First-principles data

We ran r2SCAN+rVV10 on the reaction nPrCOOH → C4H7O2* + H* (by C-H scission; nPrCOOH = butanoic acid) on clean Ru(0001) (simulation cell cross-section 1.01 nm²) and found that its Bader charge of the reacting Ru atom at the transition state is 0.04 e, its Bader charge of the reacting C atom at the transition state is -0.06 e and its Bader charge of the reacting H atom at the transition state is -0.04 e.